bare a-InGaZnO4, O atom (in OH; bonded to H, and to Ga and In of the surface) of reacted H2O (split into OH (on Ga and In) and H (on O)), coverage 0.86 per nm² by r2SCAN ΔSCF on r2SCAN+rVV10 geometries (remark: not checked against measurements; one small patch, and a learned potential made the glass; other products may be lower) => ΔBE(O 1s) vs. gas-phase H2O (reference O bonded to 2 H) -1.47 eV, O 1s BE shift, initial-state part (reference: O bonded to 2 H in gas-phase H2O) 1.85 eV, final-state contribution to the O 1s core-level shift relative to O bonded to 2 H in gas-phase H2O -3.32 eV
surface reaction Al(CH2CHCH2)(C2H5)2_ads → Al(CH2CHCH2)(C2H5)_ads + C2H5_ads at the Al/Rh-terminated (110) surface of RhAl by optB88-vdW//rev-vdW-DF2 (remark: the same calculation in rev-vdW-DF2 missed its lab check) => activation energy (Ea) relative to the adsorbed reactant state 0.11 eV, ETS relative to the gas-phase reactant -2.14 eV